| crystal | symmetry | system | method | ionisation energy [eV] | experimental value |
|---|---|---|---|---|---|
| LaYO3 | P3m1 | (11-20) surface, 7.6 Å film | PBEsol | 4.2 | - |
| α-quartz silica | - | (0001) face, 9.1 Å film | RPBE | 8.3 | SiO2 (amorphous): ionisation energy 9.4 eV |